Relaxed structures from a DFT study of W on Si's site in SiGe (F-43m)

They can include metastable forms and reference structures, such as a clean host or a free molecule. Learned potentials proposed many of the starting structures, and made any amorphous part.

A periodic cell (Ge128Si127W, charge -1, net moment 1 μB), relaxed in HSE06:
256
Lattice="-11.1025 11.1025 11.1025 11.1025 -11.1025 11.1025 11.1025 11.1025 -11.1025" pbc="T T T"
Si 9.714 9.715 -9.714
Ge 8.329 8.33 -8.324
Ge 11.099 11.1 -8.324
Si 9.715 6.941 -6.936
Si 6.939 9.715 -6.936
Si 9.713 12.489 -6.936
Ge 13.877 5.552 -5.55
Ge 5.551 13.878 -5.55
Ge 8.326 5.553 -5.549
Ge 11.102 8.328 -5.546
Ge 8.326 11.101 -5.546
Si 4.165 4.165 -4.161
Si 6.94 6.944 -4.16
Si 12.493 6.94 -4.16
Si 9.714 9.715 -4.155
Si 6.936 12.49 -4.16
Ge 2.775 2.775 -2.776
Ge 8.326 2.778 -2.773
Ge 13.877 2.777 -2.775
Ge 11.098 5.542 -2.785
Ge 5.552 5.553 -2.773
Ge 2.774 8.325 -2.776
Ge 8.32 8.332 -2.769
Ge 5.529 11.099 -2.79
Si 4.163 1.387 -1.387
Si 9.715 1.391 -1.386
Si 15.265 1.387 -1.387
Si 1.387 4.163 -1.387
Si 6.94 4.167 -1.383
Si 12.493 4.167 -1.387
Si 4.165 6.942 -1.384
Si 9.709 6.924 -1.402
Si 1.388 9.715 -1.388
Si 6.918 9.73 -1.4
Si 4.158 12.493 -1.39
Si 6.936 15.263 -1.387
Ge 2.774 -0.001 -0.001
Ge 8.329 0.002 0.003
Ge 13.876 0.001 0.002
Ge 5.548 2.776 0
Ge 11.102 2.781 0.002
Ge 16.662 2.767 0
Ge 13.899 5.536 0.004
Ge 2.774 5.55 -0.002
Ge 8.32 5.558 0.005
Ge 0 8.328 0.001
Ge 5.552 8.328 0.001
Ge 11.119 8.29 -0.036
Ge 2.775 11.102 0
Ge 8.309 11.139 -0.036
Ge 0 13.879 0.001
Ge 5.529 13.893 0.004
Ge 2.766 16.662 0
Si 4.163 -1.388 1.388
Si 9.714 -1.388 1.388
Si 15.265 -1.388 1.388
Si 1.382 1.382 1.388
Si 6.939 1.391 1.388
Si 12.49 1.391 1.388
Si 18.047 1.382 1.388
Si -1.388 4.162 1.388
Si 4.149 4.151 1.389
Si 9.714 4.171 1.388
Si 15.279 4.151 1.387
Si 1.388 6.938 1.388
Si 6.918 6.927 1.403
Si 12.51 6.927 1.373
Si -1.388 9.715 1.388
Si 4.164 9.715 1.388
W 9.714 9.715 1.388
Si 1.388 12.491 1.388
Si 6.918 12.503 1.373
Si -1.388 15.267 1.388
Si 4.149 15.278 1.387
Si 1.382 18.048 1.388
Ge 2.774 -2.774 2.777
Ge 13.876 -2.777 2.774
Ge 5.552 0.001 2.774
Ge 11.099 0.002 2.773
Ge 16.655 -0.001 2.777
Ge -2.775 2.774 2.777
Ge 2.766 2.767 2.776
Ge 8.326 2.781 2.775
Ge 13.88 2.776 2.776
Ge 5.529 5.537 2.772
Ge 0 5.551 2.775
Ge 11.108 5.558 2.771
Ge -2.777 8.328 2.775
Ge 2.775 8.327 2.776
Ge 8.309 8.29 2.812
Ge 0 11.101 2.775
Ge 5.552 11.102 2.775
Ge -2.777 13.879 2.775
Ge 2.774 13.879 2.778
Ge 8.32 13.872 2.771
Ge -0.002 16.656 2.777
Ge 5.548 16.653 2.776
Si 4.163 -4.163 4.163
Si 15.265 -4.163 4.163
Si 1.387 -1.388 4.167
Si 6.944 -1.388 4.158
Si 12.484 -1.388 4.158
Si 4.163 1.387 4.163
Si 9.713 1.391 4.162
Si 15.265 1.387 4.163
Si -4.163 4.163 4.164
Si 1.385 4.16 4.165
Si 6.936 4.167 4.163
Si 12.489 4.167 4.159
Si -1.388 6.942 4.161
Si 4.158 6.936 4.166
Si 9.72 6.924 4.178
Si -4.165 9.715 4.164
Si 1.388 9.715 4.164
Si 6.918 9.7 4.176
Si -1.389 12.487 4.161
Si 4.165 12.487 4.16
Si -4.161 15.269 4.165
Si 1.387 15.266 4.164
Si 6.94 15.263 4.159
Ge 5.56 -2.775 5.543
Ge 11.101 -2.777 5.55
Ge 8.327 0.001 5.55
Ge 13.869 0 5.543
Ge 11.103 2.778 5.549
Ge -2.775 5.556 5.547
Ge 13.877 5.553 5.549
Ge 11.108 8.332 5.545
Ge 8.32 11.097 5.545
Ge -0.002 13.874 5.547
Ge 5.552 13.876 5.549
Ge 13.877 -5.552 5.551
Ge 16.651 -2.776 5.552
Ge 2.778 0.001 5.552
Ge 0 2.773 5.554
Ge 5.551 2.777 5.551
Ge 2.772 5.549 5.553
Ge 8.33 5.542 5.561
Ge -5.551 8.325 5.552
Ge 0 8.327 5.552
Ge 5.529 8.33 5.566
Ge -2.776 11.102 5.552
Ge 2.774 11.104 5.552
Ge -5.549 13.88 5.553
Si 9.714 -6.932 6.946
Si 6.941 -4.165 6.936
Si 12.489 -4.163 6.939
Si 4.177 -1.388 6.927
Si 9.714 -1.388 6.938
Si 15.251 -1.387 6.927
Si 1.386 1.383 6.943
Si 6.939 1.388 6.939
Si 12.487 1.389 6.936
Si -1.389 4.17 6.932
Si 4.161 4.161 6.941
Si 9.714 4.156 6.946
Si 15.264 4.165 6.937
Si -4.163 6.939 6.939
Si 1.385 6.938 6.942
Si 6.936 6.94 6.936
Si 12.489 6.944 6.936
Si -1.388 9.715 6.941
Si 9.714 9.715 6.932
Si -4.161 12.492 6.942
Si 1.387 12.49 6.939
Si 6.94 12.485 6.936
Si -1.388 15.259 6.932
Si 4.165 15.264 6.937
Si -6.926 9.715 6.951
Si 4.149 9.714 6.951
Ge 5.554 -5.553 8.325
Ge 11.101 -5.547 8.332
Ge 2.797 -2.772 8.312
Ge 8.326 -2.775 8.326
Ge 0.006 -0.005 8.334
Ge 5.551 0.002 8.326
Ge 11.102 0 8.326
Ge -2.772 2.785 8.318
Ge 2.774 2.773 8.329
Ge 8.327 2.771 8.332
Ge 13.874 2.778 8.325
Ge 0 5.549 8.329
Ge -5.551 5.55 8.328
Ge 5.551 5.552 8.326
Ge 11.103 5.553 8.325
Ge -8.325 8.326 8.327
Ge -2.775 8.326 8.329
Ge 2.766 8.327 8.336
Ge 8.326 8.328 8.322
Ge -5.543 11.102 8.336
Ge -0.002 11.104 8.329
Ge 5.548 11.103 8.327
Ge 8.326 13.876 8.325
Si 6.941 -6.942 9.714
Si 4.168 -4.166 9.712
Si 9.714 -4.16 9.718
Si 1.407 -1.403 9.703
Si 6.938 -1.388 9.714
Si -1.383 1.402 9.7
Si 4.161 1.384 9.718
Si 9.715 1.385 9.718
Si 1.386 4.16 9.72
Si 6.939 4.164 9.715
Si 12.487 4.166 9.714
Si -6.94 6.94 9.715
Si -1.39 6.936 9.717
Si 4.163 6.939 9.716
Si 9.713 6.941 9.712
Si -4.158 9.715 9.721
Si 1.382 9.715 9.721
Si 6.939 9.715 9.712
Ge 11.101 -8.329 11.101
Ge 8.326 -5.552 11.103
Ge 5.55 -2.775 11.103
Ge 2.774 -0.001 11.103
Ge 8.326 -0.001 11.104
Ge 0.006 2.769 11.108
Ge 5.551 2.777 11.101
Ge -2.776 5.546 11.104
Ge 2.778 5.551 11.102
Ge 8.327 5.553 11.101
Ge -5.551 8.326 11.104
Ge -0.003 8.325 11.105
Ge 5.552 8.328 11.102
Ge 11.099 8.33 11.101
Ge 8.329 11.1 11.101
Si 6.938 -4.164 12.49
Si 4.162 -1.388 12.491
Si 1.408 1.4 12.505
Si 6.938 1.388 12.491
Si -1.388 4.156 12.491
Si 4.177 4.175 12.491
Si -4.164 6.936 12.491
Si 1.387 6.936 12.491
Si 6.944 6.945 12.49
Ge 5.551 -5.552 13.88
Ge 2.774 -2.775 13.878
Ge 0.017 0.037 13.915
Ge 5.55 0 13.878
Ge 2.797 2.79 13.875
Ge 0 5.546 13.877
Ge 5.56 5.56 13.878
Ge -2.774 8.325 13.876
Si 4.161 -4.16 15.263
Si 1.407 -1.373 15.278
Si -1.394 1.402 15.281
Si 4.168 1.391 15.269
Si 1.39 4.16 15.265
Si -1.387 6.936 15.264
Ge 2.797 -0.003 16.669
Ge -0.004 2.785 16.664
Ge -2.777 5.549 16.652
Si 1.39 1.387 18.039
Ge 0 -0.001 19.424
Si 1.387 -1.388 20.815
Si -1.387 1.386 20.814

A periodic cell (Ge128Si127W, net moment 2 μB), relaxed in DD-r2SCAN (7.7% exact exchange):
256
Lattice="-11.077 11.077 11.077 11.077 -11.077 11.077 11.077 11.077 -11.077" pbc="T T T"
Si 9.692 9.692 -9.692
Ge 8.306 8.309 -8.307
Si 9.692 6.925 -6.923
Si 6.923 9.693 -6.924
Ge 8.308 5.538 -5.539
Ge 13.847 5.554 -5.523
Ge 5.539 8.307 -5.54
Ge 11.076 8.309 -5.537
Ge 8.313 11.077 -5.544
Ge 5.539 13.846 -5.54
Si 4.152 4.153 -4.154
Si 9.692 4.154 -4.152
Si 15.231 4.155 -4.151
Si 6.923 6.922 -4.154
Si 4.154 9.691 -4.156
Si 9.693 9.693 -4.154
Si 6.932 12.463 -4.163
Si 4.154 15.231 -4.155
Si 12.459 6.933 -4.144
Ge 2.768 2.769 -2.769
Ge 8.306 2.769 -2.768
Ge 13.846 2.77 -2.768
Ge 5.539 5.537 -2.77
Ge 11.076 5.539 -2.768
Ge 8.309 8.307 -2.77
Ge 5.553 11.076 -2.784
Si 4.15 1.385 -1.381
Si 9.692 1.385 -1.384
Si 15.23 1.385 -1.384
Si 1.384 4.154 -1.385
Si 6.923 4.153 -1.383
Si 12.461 4.154 -1.384
Si 4.154 6.921 -1.385
Si 9.693 6.923 -1.383
Si 6.925 9.691 -1.385
Si 4.173 12.464 -1.404
Ge 2.767 -0.001 0.002
Ge 8.308 0.001 0
Ge 13.844 0.001 0
Ge 19.385 0 0.001
Ge 0.001 2.77 0.002
Ge 5.538 2.769 0.001
Ge 11.078 2.768 0
Ge 16.615 2.769 0
Ge 2.769 5.538 0
Ge 8.313 5.533 0
Ge 13.845 5.538 0
Ge -0.001 8.304 0
Ge 5.553 8.293 -0.001
Ge 11.077 8.308 0.001
Ge 2.817 11.029 -0.048
Ge 8.308 11.077 0
Ge 5.541 13.847 0
Ge 2.769 16.619 0
Ge -0.001 19.385 0
Si 4.153 -1.385 1.385
Si 9.695 -1.381 1.384
Si 15.227 -1.381 1.385
Si 1.384 1.385 1.385
Si 6.923 1.385 1.385
Si 12.461 1.385 1.385
Si 18 1.385 1.385
Si -1.385 4.154 1.385
Si 4.153 4.154 1.385
Si 9.695 4.151 1.386
Si 15.227 4.151 1.384
Si 1.384 6.922 1.385
Si 6.932 6.914 1.387
Si 12.461 6.923 1.385
Si 4.173 9.673 1.387
Si 9.692 9.692 1.385
W 1.384 12.462 1.385
Si 6.924 12.462 1.385
Si 4.173 15.251 1.383
Si 1.384 18.002 1.385
Ge 2.769 -2.769 2.77
Ge 8.313 -2.764 2.77
Ge 13.845 -2.769 2.769
Ge 0.001 -0.001 2.768
Ge 5.538 0 2.769
Ge 11.078 0.001 2.77
Ge 16.615 0.001 2.769
Ge -2.769 2.769 2.769
Ge 2.767 2.77 2.768
Ge 8.308 2.769 2.769
Ge 13.844 2.768 2.77
Ge -0.001 5.538 2.77
Ge 5.539 5.537 2.77
Ge 11.077 5.538 2.769
Ge 16.609 5.533 2.77
Ge 2.769 8.304 2.77
Ge 8.308 8.307 2.77
Ge -0.049 11.029 2.818
Ge 5.541 11.077 2.77
Ge 2.817 13.894 2.818
Ge -0.001 16.619 2.77
Si 4.154 -4.151 4.155
Si 9.693 -4.154 4.153
Si 15.229 -4.154 4.153
Si 1.384 -1.385 4.154
Si 6.923 -1.384 4.153
Si 12.461 -1.385 4.154
Si -1.382 1.385 4.151
Si 4.15 1.384 4.151
Si 9.692 1.385 4.154
Si 15.23 1.385 4.154
Si -4.155 4.153 4.153
Si 1.384 4.154 4.154
Si 6.922 4.153 4.153
Si 12.461 4.154 4.154
Si -1.386 6.921 4.155
Si 4.154 6.922 4.154
Si 9.693 6.923 4.153
Si -4.157 9.691 4.155
Si 1.386 9.673 4.174
Si 6.924 9.692 4.154
Si -1.405 12.464 4.174
Si 4.173 12.459 4.174
Si -4.156 15.231 4.154
Si 1.382 15.251 4.174
Ge 8.309 -5.537 5.54
Ge 5.539 -2.768 5.54
Ge 11.076 -2.77 5.537
Ge 2.768 0 5.538
Ge 8.306 0 5.537
Ge 13.846 0 5.538
Ge 0 2.769 5.538
Ge 5.532 2.77 5.533
Ge 11.076 2.77 5.538
Ge -2.771 5.537 5.54
Ge 2.769 5.537 5.54
Ge 8.306 5.54 5.537
Ge 13.846 5.539 5.537
Ge -5.541 8.307 5.54
Ge 5.537 8.308 5.538
Ge 11.076 8.313 5.533
Ge 2.769 11.077 5.542
Ge 8.309 11.077 5.54
Ge -5.54 13.846 5.54
Ge -0.001 13.847 5.542
Ge -0.002 8.293 5.554
Ge -2.785 11.076 5.554
Ge 5.553 13.847 5.554
Si 9.693 -6.924 6.924
Si 6.923 -4.153 6.924
Si 12.459 -4.163 6.914
Si 4.152 -1.384 6.924
Si 9.692 -1.385 6.922
Si 1.384 1.385 6.923
Si 6.913 1.383 6.914
Si 12.461 1.385 6.922
Si -1.384 4.153 6.923
Si 4.153 4.153 6.923
Si 9.691 4.155 6.921
Si -4.155 6.922 6.924
Si 1.386 6.914 6.933
Si 6.922 6.924 6.923
Si 12.463 6.933 6.914
Si -6.924 9.693 6.924
Si -1.386 9.691 6.926
Si 4.154 9.692 6.925
Si 9.693 9.693 6.923
Si -4.164 12.464 6.933
Si 1.384 12.462 6.925
Si 6.932 12.46 6.933
Ge 8.313 -8.307 8.314
Ge 5.539 -5.537 8.31
Ge 11.076 -5.54 8.307
Ge 2.769 -2.764 8.314
Ge 8.308 -2.769 8.309
Ge 13.847 -2.784 8.293
Ge 0 0.001 8.308
Ge 5.537 0 8.307
Ge 11.076 0 8.305
Ge -2.769 2.769 8.307
Ge 2.769 2.769 8.308
Ge 8.292 2.77 8.293
Ge 13.846 2.77 8.305
Ge -5.54 5.538 8.309
Ge -0.001 5.533 8.314
Ge 5.536 5.54 8.307
Ge 11.075 5.554 8.293
Ge -8.308 8.309 8.307
Ge -2.771 8.307 8.309
Ge 2.769 8.307 8.309
Ge 8.306 8.309 8.307
Ge -5.545 11.077 8.314
Ge -0.001 11.077 8.309
Ge 5.539 11.077 8.309
Si 9.695 -9.693 9.696
Si 6.923 -6.924 9.693
Si 4.152 -4.154 9.693
Si 9.692 -4.155 9.692
Si 1.383 -1.381 9.696
Si 6.921 -1.385 9.692
Si 12.459 -1.404 9.673
Si -1.385 1.385 9.692
Si 4.153 1.385 9.692
Si 9.672 1.382 9.673
Si -4.153 4.154 9.692
Si 1.385 4.151 9.696
Si 6.92 4.155 9.692
Si 12.463 4.174 9.673
Si -6.923 6.925 9.692
Si -1.384 6.923 9.693
Si 4.153 6.923 9.693
Si 9.691 6.926 9.692
Si -9.693 9.692 9.692
Si -4.155 9.693 9.693
Si 1.384 9.692 9.693
Si 6.922 9.693 9.694
Ge 11.028 2.817 11.029
Ge 8.306 -5.54 11.077
Ge 5.537 -2.77 11.077
Ge 2.769 0.001 11.079
Ge 8.304 0 11.077
Ge -0.001 2.768 11.079
Ge 5.537 2.77 11.077
Ge -2.768 5.539 11.077
Ge 2.769 5.538 11.078
Ge 8.292 5.554 11.076
Ge -5.538 8.309 11.077
Ge 0 8.308 11.077
Ge 5.532 8.313 11.077
Si 6.913 -4.163 12.46
Si 4.153 -1.385 12.462
Si 9.672 -1.404 12.46
Si 1.384 1.385 12.462
Si 6.921 1.385 12.462
Si -1.385 4.154 12.462
Si 4.153 4.154 12.462
Si 9.672 4.174 12.464
Si -4.145 6.933 12.46
Si 1.384 6.923 12.462
Si 6.913 6.933 12.464
Ge 2.769 -2.769 13.846
Ge 8.292 -2.784 13.848
Ge -0.001 0.001 13.845
Ge 5.537 0 13.847
Ge -2.769 2.77 13.847
Ge 2.769 2.768 13.845
Ge 8.304 2.77 13.847
Ge 0 5.538 13.846
Ge 5.537 5.539 13.847
Ge -5.524 5.554 13.848
Si 4.153 -4.154 15.23
Si 1.385 -1.381 15.228
Si -1.385 1.385 15.231
Si 4.153 1.385 15.231
Si -4.152 4.155 15.232
Si 1.383 4.151 15.228
Ge 2.769 0.001 16.615
Ge 0 2.769 16.615
Ge 2.769 5.533 16.61
Si 1.384 1.385 18
Ge 0 0 19.385

A periodic cell (Ge128Si127W, charge -1, net moment 1 μB), relaxed in DD-r2SCAN (7.7% exact exchange):
256
Lattice="-11.077 11.077 11.077 11.077 -11.077 11.077 11.077 11.077 -11.077" pbc="T T T"
Si 9.692 9.692 -9.692
Ge 8.31 8.31 -8.305
Ge 11.074 11.074 -8.305
Si 9.693 6.925 -6.92
Si 6.923 9.692 -6.92
Si 9.691 12.46 -6.92
Ge 8.307 5.541 -5.536
Ge 13.845 5.539 -5.537
Ge 11.077 8.309 -5.533
Ge 8.307 11.076 -5.533
Ge 5.538 13.846 -5.537
Si 4.155 4.156 -4.152
Si 6.924 6.928 -4.15
Si 12.464 6.924 -4.15
Si 6.92 12.461 -4.15
Si 9.692 9.692 -4.146
Ge 2.768 2.769 -2.77
Ge 8.307 2.771 -2.767
Ge 13.845 2.77 -2.769
Ge 5.539 5.541 -2.767
Ge 11.072 5.529 -2.778
Ge 8.301 8.313 -2.763
Ge 5.516 11.074 -2.784
Si 4.153 1.384 -1.384
Si 9.693 1.388 -1.383
Si 15.23 1.384 -1.384
Si 1.383 4.154 -1.384
Si 6.924 4.157 -1.38
Si 12.464 4.157 -1.383
Si 4.155 6.926 -1.381
Si 9.687 6.91 -1.398
Si 1.385 9.693 -1.385
Si 6.902 9.707 -1.396
Si 4.148 12.464 -1.387
Si 6.92 15.228 -1.384
Ge 2.767 -0.001 -0.001
Ge 8.31 0.002 0.003
Ge 13.844 0.001 0.002
Ge 5.535 2.77 0
Ge 11.077 2.774 0.002
Ge 16.624 2.761 0.001
Ge 2.768 5.537 -0.002
Ge 8.301 5.545 0.005
Ge 13.867 5.524 0.004
Ge 0 8.309 0.001
Ge 5.538 8.308 0.001
Ge 11.094 8.272 -0.036
Ge 2.769 11.077 0
Ge 8.289 11.113 -0.036
Ge 0 13.847 0.001
Ge 5.516 13.861 0.004
Ge 2.76 16.624 0.001
Si 4.153 -1.385 1.385
Si 9.692 -1.385 1.385
Si 15.23 -1.385 1.385
Si 1.378 1.379 1.385
Si 6.923 1.387 1.385
Si 12.461 1.387 1.385
Si 18.005 1.379 1.385
Si 4.14 4.142 1.386
Si 15.244 4.142 1.384
Si -1.385 4.152 1.385
Si 9.692 4.162 1.385
Si 1.385 6.922 1.385
Si 6.902 6.911 1.399
Si 12.481 6.911 1.371
Si -1.385 9.692 1.385
Si 4.154 9.692 1.385
W 9.692 9.692 1.385
Si 1.385 12.462 1.385
Si 6.902 12.474 1.371
Si -1.385 15.232 1.385
Si 4.139 15.243 1.384
Si 1.378 18.006 1.385
Ge 2.767 -2.768 2.77
Ge 13.844 -2.77 2.768
Ge 5.539 0.001 2.768
Ge 11.074 0.002 2.767
Ge 16.616 -0.001 2.77
Ge -2.769 2.767 2.771
Ge 2.76 2.761 2.769
Ge 8.307 2.774 2.768
Ge 13.848 2.77 2.77
Ge 0 5.538 2.769
Ge 5.516 5.524 2.766
Ge 11.082 5.545 2.765
Ge -2.77 8.309 2.768
Ge 2.769 8.308 2.769
Ge 8.289 8.272 2.805
Ge 0 11.076 2.768
Ge 5.538 11.077 2.769
Ge -2.77 13.847 2.769
Ge 2.768 13.847 2.771
Ge 8.301 13.84 2.765
Ge -0.002 16.618 2.771
Ge 5.535 16.615 2.77
Si 6.928 -1.385 4.148
Si 12.455 -1.385 4.148
Si 12.46 4.157 4.149
Si 6.924 15.228 4.149
Si 4.153 -4.154 4.154
Si 15.23 -4.153 4.154
Si 1.384 -1.385 4.157
Si 4.153 1.384 4.154
Si 9.691 1.388 4.152
Si 15.23 1.384 4.154
Si -4.154 4.154 4.154
Si 1.382 4.151 4.155
Si 6.92 4.157 4.153
Si -1.385 6.926 4.151
Si 4.148 6.92 4.157
Si 9.697 6.91 4.168
Si -4.155 9.693 4.155
Si 1.385 9.692 4.155
Si 6.902 9.678 4.166
Si -1.386 12.459 4.151
Si 4.155 12.458 4.151
Si -4.152 15.234 4.155
Si 1.383 15.231 4.154
Ge 13.845 -5.539 5.538
Ge 5.547 -2.769 5.53
Ge 11.075 -2.771 5.537
Ge 16.612 -2.77 5.539
Ge 2.771 0.001 5.539
Ge 8.308 0.001 5.537
Ge 13.837 0 5.53
Ge 0 2.767 5.541
Ge 5.538 2.77 5.538
Ge 11.077 2.771 5.537
Ge -2.769 5.543 5.534
Ge 2.765 5.537 5.541
Ge 8.311 5.529 5.548
Ge 13.845 5.541 5.537
Ge -5.538 8.306 5.54
Ge 0 8.308 5.54
Ge 11.082 8.313 5.533
Ge -2.77 11.077 5.54
Ge 2.768 11.079 5.54
Ge 8.301 11.072 5.533
Ge -5.536 13.848 5.541
Ge -0.002 13.842 5.534
Ge 5.539 13.844 5.537
Ge 5.516 8.311 5.553
Si 9.692 -6.917 6.93
Si 6.925 -4.155 6.92
Si 12.46 -4.154 6.923
Si 4.167 -1.385 6.912
Si 9.692 -1.385 6.922
Si 15.216 -1.384 6.911
Si 1.383 1.38 6.927
Si 6.923 1.385 6.923
Si 12.459 1.386 6.92
Si 9.692 4.147 6.93
Si -1.385 4.16 6.917
Si 4.151 4.152 6.925
Si 15.228 4.156 6.921
Si -4.154 6.923 6.924
Si 1.382 6.922 6.926
Si 6.92 6.924 6.92
Si 12.46 6.928 6.92
Si -6.91 9.693 6.935
Si -1.385 9.692 6.925
Si 4.139 9.692 6.935
Si 9.692 9.692 6.916
Si -4.152 12.463 6.926
Si 1.383 12.462 6.924
Si 6.924 12.457 6.92
Si -1.385 15.224 6.917
Si 4.155 15.229 6.921
Ge 5.541 -5.54 8.306
Ge 11.075 -5.534 8.312
Ge 2.79 -2.766 8.293
Ge 8.307 -2.769 8.307
Ge 13.845 -2.771 8.307
Ge 0.005 -0.005 8.314
Ge 5.539 0.002 8.307
Ge 11.077 0 8.307
Ge -2.766 2.778 8.299
Ge 2.768 2.767 8.31
Ge 8.308 2.765 8.312
Ge 13.842 2.771 8.306
Ge -5.539 5.538 8.308
Ge 0 5.536 8.31
Ge 5.538 5.539 8.307
Ge 11.077 5.541 8.306
Ge -8.306 8.307 8.308
Ge -2.769 8.306 8.31
Ge 2.76 8.308 8.317
Ge 8.307 8.309 8.303
Ge -5.53 11.077 8.317
Ge -0.002 11.078 8.31
Ge 5.535 11.078 8.308
Ge 8.307 13.844 8.306
Si 6.925 -6.926 9.692
Si 4.159 -4.157 9.69
Si 9.691 -4.151 9.695
Si 1.404 -1.399 9.681
Si 6.922 -1.385 9.692
Si -1.38 1.398 9.679
Si 4.152 1.381 9.696
Si 9.692 1.382 9.695
Si 1.383 4.151 9.697
Si 6.923 4.154 9.693
Si 12.459 4.157 9.692
Si -6.924 6.924 9.693
Si -1.386 6.92 9.694
Si 4.153 6.923 9.693
Si 9.691 6.925 9.689
Si -4.149 9.692 9.699
Si 1.378 9.692 9.699
Si 6.923 9.692 9.69
Ge 11.075 -8.31 11.076
Ge 8.307 -5.539 11.078
Ge 5.538 -2.769 11.078
Ge 2.768 0 11.078
Ge 8.307 -0.001 11.078
Ge 0.005 2.763 11.082
Ge 5.539 2.77 11.075
Ge -2.77 5.533 11.079
Ge 2.771 5.538 11.077
Ge 8.308 5.541 11.076
Ge -5.538 8.307 11.079
Ge -0.003 8.306 11.08
Ge 5.539 8.309 11.076
Ge 11.074 8.31 11.075
Ge 8.31 11.074 11.075
Si 6.922 -4.155 12.462
Si 4.152 -1.385 12.462
Si 1.404 1.397 12.476
Si 6.922 1.385 12.462
Si -1.385 4.146 12.462
Si 4.167 4.166 12.463
Si -4.154 6.92 12.462
Si 1.384 6.92 12.462
Si 6.928 6.929 12.462
Ge 5.539 -5.54 13.848
Ge 2.768 -2.769 13.846
Ge 5.538 0 13.846
Ge 2.79 2.784 13.843
Ge 0 5.533 13.845
Ge 5.547 5.547 13.846
Ge -2.767 8.306 13.844
Ge 0.017 0.036 13.882
Si 4.152 -4.151 15.228
Si 1.404 -1.37 15.243
Si -1.39 1.398 15.245
Si 4.159 1.387 15.234
Si 1.387 4.151 15.23
Si -1.384 6.92 15.229
Ge 2.791 -0.003 16.63
Ge -0.005 2.778 16.625
Ge -2.77 5.536 16.614
Si 1.387 1.384 17.997
Ge 0 -0.001 19.38
Si 1.384 -1.385 20.767
Si -1.384 1.383 20.766
